DFT results

Ta₂NbWCo₁₂ (I4/mmm) by DFT (PBE) (remark: doubtful: it includes the strain energy of another functional's geometry) -> alloy formation enthalpy from the P4/mmm parent compounds TaNbCo₆ and TaWCo₆ -2.132 meV/atom